tetragonal Ti$_2$Nb$_2$CN$_3$ (P4mm) by GGA-PBEsol => volume per atom 10.1 Å³ per atom
Ti4AlC2S (P-6m2) by HSE12s => calculated bandgap energy 0.00 eV